Computed values

| Compound | Symmetry | Case | Functional | Remark | Voronoi spin population of the atom [electrons] |
|---|---|---|---|---|---|
| o-HfO2 | Pca21 | F atom occupying an O lattice site paired with a Zr atom occupying a Hf lattice site, charge 0, spin 1/2, on the O site with 3 Hf at a mean 2.10 Å, about C1 symmetry, nucleus: F with 1 Zr at 2.21 Å, 2 Hf at 2.24 to 2.26 Å and 1 O at 2.45 Å, part of the defect, 2.21 Å from the atom with the most spin | r2SCAN on HSE06 geometries | the electron may be partly the host's own | 0.017 |